First-principles data

Crystal & Space group & Functional & Remark & Lowest zone-centre optic mode frequency (negative when imaginary) [cm-1] \\
\hline
CaSn$_{2}$Bi$_{2}$ & Cmcm, no. 63 & PBEsol & - & 20.23 \\
Fe3Co2Ni3 & P4mm & SevenNet-l3i5 (machine-learned potential) & - & 80.44 \\
HfZrSn & P$\bar{6}$2m, no. 189 & PBEsol & - & 68.43 \\
BaZn$_{3}$Ga & I4mm, no. 107 & PET-MAD-S 1.6 (machine-learned potential) & - & 55.81 \\
InGa4P5 & R3m & PET-OMat-S (machine-learned potential) & - & 47.15 \\
IrNiO4 & I41md & r2SCAN & doubtful & 144.7 \\
BaSrPtSi & R3m, no. 160 & PET-MAD-S 1.6 (machine-learned potential) & - & 60.15 \\
SrVCoP$_{2}$ & I$\bar{4}$m2, no. 119 & MACE-MPA-0 (machine-learned potential) & - & 92.41 \\